Formula & Symmetry & Functional & ε$_{1}$ at 633 nm & ε″(633 nm) \\
\hline
P1 Pd8 Ti2 & Immm & r2SCAN & 7.2 & 32 \\